Calculated properties

Task: estimate the r2SCAN result for interstitial B at the 90° Shockley partial in germanium (Fd-3m) (Burgers vector 1/6⟨112⟩, line along ⟨110⟩, glide plane (111), core structure: glide set, with the double-period reconstruction, one defect per 16.1 Å of line).
Answer: distance from B to its nearest atom (at the core, charge -1) 2.01 Å, Löwdin charge of B (at the core, charge -1) -0.38 e, distance of its best site from the core's centre (charge -1) 1.2 Å and excess Voronoi volume of its best site in the clean core (charge -1) 2.2 %